At the r2SCAN+rVV10 level, a top Zn atom (originally bonded to 4 F and 1 O) carrying 1 dmae (the surface has 1 F fewer; dmae = 2-dimethylaminoethoxide) on fluorinated wurtzite ZnO(10-10), with 11.9 F per nm² (1.34 nm² cell) (remark: the surface is metastable, as it has a lower form) shows a Bader charge of the Zn atom of 1.40 e, a Q_Bader(ligands, total) of -0.48 e, an outward displacement of the Zn atom of 0.03 Å, a minimum bond length of the Zn atom to the surface of 1.94 Å and a number of bonds anchoring the zinc atom to the surface that remain of 4.